Simulation summary

| compound | functional | remark | result |
|---|---|---|---|
| titanium nitride (100) on tellurium trioxide (101̄1) | r2SCAN+rVV10 | this method failed a lab check: work of separation | W_sep 3.49 J/m2 |
| osmium diphosphide (010) on cuprous oxide (111) | r2SCAN+rVV10 | - | W_sep 2.06 J/m2; minimum distance across the interface d_min 2.23 Å; interface dipole (ID) 0.358 eV |
| silver(100) on cesium hexachlorostannate (100), coincidence cell 4 | r2SCAN+rVV10 | this method failed a lab check: work of separation | W_sep 0.227 J/m2 |
| indium monoselenide (0001) (P6₃/mmc) on strontium metasilicate (111̄) | r2SCAN+rVV10 | - | W_sep 0.259 J/m2; minimum distance across the interface d_min 2.23 Å; interface dipole (ID) 0.273 eV |
| F-43m CdS(110) on Pnma SnS(100) | r2SCAN+rVV10 | - | W_sep 0.319 J/m2; minimum distance across the interface d_min 3.10 Å; interface dipole (ID) 0.667 eV |
| platinum(110) on dirhodium phosphide (110) | r2SCAN+rVV10 | - | W_sep 4.10 J/m2; minimum distance across the interface d_min 2.37 Å; work function of the film minus that of the substrate 0.595 eV |
| magnesium(101̄0) on c-BN(110) | r2SCAN+rVV10 | this method failed a lab check: work of separation | W_sep 0.760 J/m2 |
| silver(110) on barium zinc fluoride (010) | r2SCAN+rVV10 | this method failed a lab check: work of separation | W_sep 0.515 J/m2 |
| I4/mcm W2B(001) on P63/mmc MoSe2(0001) | r2SCAN+rVV10 | this method failed a lab check: work of separation | W_sep 1.63 J/m2 |
| F-43m InAs(110) on I-42d CuInS2(101) | r2SCAN+rVV10 | - | W_sep 0.857 J/m2; minimum distance across the interface d_min 2.56 Å; interface dipole (ID) -0.562 eV |
| FeNi₃(100) on titanium monosilicide (210) | r2SCAN+rVV10 | - | W_sep 4.41 J/m2; minimum distance across the interface d_min 2.20 Å; work function of the film minus that of the substrate 0.343 eV |
| strontium sulfide (100) on rubidium germanium iodide (100) | r2SCAN+rVV10 | - | W_sep 0.361 J/m2; minimum distance across the interface d_min 2.53 Å; interface dipole (ID) -2.02 eV |